Simulation summary

According to PBEsol, AgIn₂Ga in Cm, no. 8 (lattice parameters set to AgIn₂Sn values) has a density of electronic states g(E) within roughly 0.2 eV on either side of the Fermi level of 0.414 states/eV per atom, a Fermi velocity averaged over the Fermi surface of 9.527 10⁵ m/s, a direction-averaged ω_p of 8.053 eV and a direction-averaged ρλ of 9.388 10⁻¹⁶ Ω m².

According to r2SCAN+rVV10, TiNb₂Mn₃ in P4/mmm, no. 123 (-1% uniaxial strain parallel to [100]) has a density of electronic states g(E) within roughly 0.2 eV on either side of the Fermi level of 0.527 states/eV per atom, a spin polarisation in the vicinity of the Fermi level of -46.83 % and a highest spin moment of any atom of 0.486 μ_B.

According to PBEsol, PtNi₂Ge₄ in R3̄m, no. 166 has a density of electronic states g(E) within roughly 0.2 eV on either side of the Fermi level of 0.341 states/eV per atom, a VRH shear modulus G of 53.72 GPa, a VRH-averaged elastic modulus E of 143.0 GPa, a C11 of 198.8 GPa, a C12 of 126.4 GPa and a C13 of 84.88 GPa.

At the r²SCAN level, NiCu2In4 in R-3m (+1% biaxial strain in the (0001) plane) shows a density of electronic states g(E) within roughly 0.2 eV on either side of the Fermi level of 0.420 states/eV per atom, an E(ε) − E(0) of 0.998 meV/atom and an average of the two in-plane principal stresses (tension taken as positive) of 0.921 GPa.

At the r²SCAN level, Ca₂RuIrGaSi in Pmm2, no. 25 ([010]–[100] shear strain: +6.75%) shows a density of electronic states g(E) within roughly 0.2 eV on either side of the Fermi level of 0.275 states/eV per atom, an E(ε) − E(0) of 22.54 meV/atom and a shear stress σ_s of 5.182 GPa.

According to r2SCAN-L, LaZnSi in P-6m2 has a density of electronic states g(E) within roughly 0.2 eV on either side of the Fermi level of 0.717 states/eV per atom and a Fermi velocity averaged over the Fermi surface of 3.183 10⁵ m/s.

According to HISS, BaSrCd₄In₂Ga₂ in Amm2, no. 38 has a density of electronic states g(E) within roughly 0.2 eV on either side of the Fermi level of 0.345 states/eV per atom.

According to OFR2, YIr₂Ga₂ in I4/mmm, no. 139 has a density of electronic states g(E) within roughly 0.2 eV on either side of the Fermi level of 0.441 states/eV per atom.

According to HSE06, NiSi2 in Fm-3m (+1% biaxial strain in the (001) plane) has a density of electronic states g(E) within roughly 0.2 eV on either side of the Fermi level of 0.237 states/eV per atom, a Fermi velocity averaged over the Fermi surface of 7.605 10⁵ m/s, an E(ε) − E(0) of 0.648 meV/atom and an average of the two in-plane principal stresses (tension taken as positive) of 1.310 GPa.

At the rMS-RPBEl level, Nb₂Mo₄CuPt in Pmmm, no. 47 shows a density of electronic states g(E) within roughly 0.2 eV on either side of the Fermi level of 1.060 states/eV per atom.

According to LDA (VWN), Ge₂Se₃ in R3̄m, no. 166 has a density of electronic states g(E) within roughly 0.2 eV on either side of the Fermi level of 0.478 states/eV per atom.

At the HSE06 level, Heusler Co₂MnGa in Fm3̄m, no. 225 (uniaxially strained by +1.6% along [110], zero transverse strain) shows a density of electronic states g(E) within roughly 0.2 eV on either side of the Fermi level of 0.262 states/eV per atom, a spin polarisation in the vicinity of the Fermi level of -4.94 % and a highest spin moment of any atom of 4.020 μ_B. In the lab, unstrained Co2MnGa (L21, Fm-3m) shows an ordered moment of 3 μB (for Mn).

According to rev-vdW-DF2, ordered In₀.₅Ga₀.₅Bi in I4̄2d, no. 122 has a density of electronic states g(E) within roughly 0.2 eV on either side of the Fermi level of 0.088 states/eV per atom.

According to LDA, VGa in Cmcm, no. 63 ((001)-plane biaxial strain: -1.5%) has a density of electronic states g(E) within roughly 0.2 eV on either side of the Fermi level of 0.516 states/eV per atom, a Fermi velocity averaged over the Fermi surface of 2.891 10⁵ m/s, an E(ε) − E(0) of 4.845 meV/atom and an average of the two in-plane principal stresses (tension taken as positive) of -4.113 GPa.

At the r²SCAN level, Sc₆RuP₂ in P6̄2m, no. 189 shows a density of electronic states g(E) within roughly 0.2 eV on either side of the Fermi level of 1.119 states/eV per atom.

According to HSE12s+SOC, TaCu in P6̄m2, no. 187 has a density of electronic states g(E) within roughly 0.2 eV on either side of the Fermi level of 0.519 states/eV per atom, a Fermi velocity averaged over the Fermi surface of 5.926 10⁵ m/s, a VRH shear modulus G of 54.64 GPa, a VRH-averaged elastic modulus E of 146.4 GPa, a C11 of 256.0 GPa and a C12 of 163.2 GPa.

At the MS2 level, MoSi2-type Cr₂Al ((110)-plane biaxial strain: +1.6%) shows a density of electronic states g(E) within roughly 0.2 eV on either side of the Fermi level of 0.701 states/eV per atom, a Fermi velocity averaged over the Fermi surface of 3.345 10⁵ m/s, an E(ε) − E(0) of 7.598 meV/atom and an average of the two in-plane principal stresses (tension taken as positive) of 6.057 GPa.

At the HISS level, CsCu₄S₃ in P4/mmm, no. 123 (remark: doubtful: the average over energy may be far from the value at the Fermi level itself, and can even change the other way) shows a density of electronic states g(E) within roughly 0.2 eV on either side of the Fermi level of 0.344 states/eV per atom.

At the LDA level, TiSnSe₄ in C2/m, no. 12 ((100)-plane biaxial strain: +2.4%) shows a density of electronic states g(E) within roughly 0.2 eV on either side of the Fermi level of 0.434 states/eV per atom, an E(ε) − E(0) of 7.908 meV/atom and an average of the two in-plane principal stresses (tension taken as positive) of 2.336 GPa.

At the rMS-RPBEl level, Ru2AuAl3 in P4/mmm (on the lattice of Ru2CuAl3) shows a density of electronic states g(E) within roughly 0.2 eV on either side of the Fermi level of 0.220 states/eV per atom.

At the LDA level, Ga₂AlBSb₄ in P3m1, no. 156 shows a density of electronic states g(E) within roughly 0.2 eV on either side of the Fermi level of 0.055 states/eV per atom, a VRH shear modulus G of 37.34 GPa, a VRH-averaged elastic modulus E of 93.50 GPa, a C11 of 112.0 GPa, a C12 of 38.37 GPa and a C13 of 29.04 GPa.

At the MS-PBEl level, Ti2Ag2C in R-3m shows a density of electronic states g(E) within roughly 0.2 eV on either side of the Fermi level of 0.476 states/eV per atom.

According to r2SCAN+D3(BJ), TiF in R3̄m, no. 166 (remark: doubtful: the average over energy may be far from the value at the Fermi level itself, and can even change the other way) has a density of electronic states g(E) within roughly 0.2 eV on either side of the Fermi level of 0.326 states/eV per atom and a Fermi velocity averaged over the Fermi surface of 1.579 10⁵ m/s.

According to r2SCAN+SOC, Ti4Ta4CrMo in P-1 has a density of electronic states g(E) within roughly 0.2 eV on either side of the Fermi level of 1.155 states/eV per atom.

At the PBEsol level, Ga2Al3N3As2 in Imm2 shows a density of electronic states g(E) within roughly 0.2 eV on either side of the Fermi level of 0.102 states/eV per atom, a VRH shear modulus G of 60.65 GPa, a VRH-averaged elastic modulus E of 155.9 GPa, a Poisson's ratio ν_H in the Hill approximation of 0.285, an empirically predicted hardness H_V of 9.158 GPa and a longitudinal wave speed c_L in a polycrystal of 6.592 km/s.

At the PBEsol level, TaRu2Ag in I-4m2 shows a density of electronic states g(E) within roughly 0.2 eV on either side of the Fermi level of 1.232 states/eV per atom, a Fermi velocity averaged over the Fermi surface of 2.259 10⁵ m/s, a VRH shear modulus G of 98.77 GPa, a VRH-averaged elastic modulus E of 262.4 GPa, a C11 of 322.4 GPa and a C12 of 252.7 GPa.

According to HSE06, ScPtZn in P-62m has a density of electronic states g(E) within roughly 0.2 eV on either side of the Fermi level of 0.588 states/eV per atom.

At the WC level, Ca2Rh3Ni in R-3m (+2% uniaxial strain along [1-100], other dimensions held) shows a density of electronic states g(E) within roughly 0.2 eV on either side of the Fermi level of 0.936 states/eV per atom.

At the r2SCAN+rVV10 level, AgZr₄InC₂ in P6̄m2, no. 187 shows a density of electronic states g(E) within roughly 0.2 eV on either side of the Fermi level of 0.607 states/eV per atom.

At the HSE06 level, MgGa5 in P-62m (remark: doubtful) shows a density of electronic states g(E) within roughly 0.2 eV on either side of the Fermi level of 0.384 states/eV per atom.

According to PBEsol, ZrFe₄Au in F4̄3m, no. 216 ((001)-plane biaxial strain: -1.5%) has a density of electronic states g(E) within roughly 0.2 eV on either side of the Fermi level of 1.028 states/eV per atom, a spin polarisation in the vicinity of the Fermi level of -45.77 %, a highest spin moment of any atom of 1.946 μ_B, an E(ε) − E(0) of 5.912 meV/atom and an average of the two in-plane principal stresses (tension taken as positive) of -4.720 GPa.

According to PBEsol, Sc₃Ag₂Zn in P4/mmm, no. 123 (lattice parameters set to Sc₃Cu₂Zn values) has a density of electronic states g(E) within roughly 0.2 eV on either side of the Fermi level of 0.817 states/eV per atom.